DFT results

When Cl at the Σ7(321)[-111] symmetric tilt GB in fcc Rh (substitutional at Rh site, 1.23 solute atoms/nm²) is calculated with r2SCAN, the shortest Cl–Rh interatomic distance is 2.36 Å, the net Bader charge of the Cl solute atom is -0.41 e and the dilation normal to the GB plane relative to the clean GB is 0.04 Å.